MgCd2Zn2Se5 in R3m was studied in MACE-MPA-0 (machine-learned potential) (remark: without LO-TO splitting), where its highest optical phonon frequency at Γ equals 296 1/cm.

Experiment gives BaAl2S4 (cubic, Pa-3) a band gap of 4.1 eV. Within r2SCAN+SOC, BaAl2S4 in P4/nbm is found to have a calculated band-gap energy of 4.31 eV.

The (10-10) surface of AgF in P63/mmc (13.2 Å film) was studied in r²SCAN, where its near-Fermi-level density of states (DOS, window half-width ≈ 0.2 eV) equals 0.083 states/eV per atom.

Within PBEsol+D3, I substituting for S in NaLiH2S2 in C2 (1 in 8) is found to have a calculated gap between the highest occupied and lowest unoccupied levels of 0.000 eV.

Within vdW-DF-cx, a (111)-cut slab of Hf2Co6B (about 9 Å thick (on the ordered crystal's own axes)) is found to have a near-Fermi-level density of states (DOS, window half-width ≈ 0.2 eV) of 1.051 states/eV per atom, a spin polarisation in the vicinity of the Fermi level of -44.97 % and a maximum site-projected spin moment of 0.659 μ_B.

Ru2Co4Cu in P3m1 was studied in PET-OMat-S (machine-learned potential), where its shear modulus (VRH average) equals 97.49 GPa, its polycrystalline Young's modulus (Hill) equals 251.2 GPa, its C11 equals 358.8 GPa, its C12 equals 146.2 GPa, its C13 equals 109.2 GPa and its C33 equals 337.0 GPa.

the MgCdHg2Te4(11-20) surface in R3m (6.9 Å film) was studied in GGA-PBEsol, where its E_vac − E_CBM equals 3.90 eV.

A neutral Zr vacancy (site 2 of 2) in ZrMoN2 in R-3 (48-atom cell) was studied in HSE03, where its near-Fermi-level density of states (DOS, window half-width ≈ 0.4 eV) equals 0.289 states/eV per atom.

Neutral antisite Pd on the Pt sublattice (next to 1 Ni, 7 Pd and 4 Pt) in Pt4Pd3Ni in C2/m (32-atom cell) was studied in r²SCAN, where its near-Fermi-level density of states (DOS, window half-width ≈ 0.4 eV) equals 1.198 states/eV per atom, its spin polarisation in the vicinity of the Fermi level equals -21.47 %, its total magnetic moment per cell equals 11.6 μ_B and its maximum site-projected spin moment equals 1.188 μ_B.

Within DD-RSH-CAM, Au on the Mn site in Cs2MnCl4 in C2/m (1 in 4) is found to have a calculated maximum gap around the Fermi energy of 3.254 eV, a total magnetic moment per cell of 4 μ_B and a maximum site-projected spin moment of 4.668 μ_B.

Vanadium on the Cr site in Cr4AgZnS8 in F-43m (12.5% V) was studied in HISS, where its total magnetic moment per cell equals 21.36 μ_B and its maximum site-projected spin moment equals 2.951 μ_B.

Mg3Y3AgZn2 in P-62m was studied in r²SCAN, where its atomic volume equals 22.9 Å^3/atom.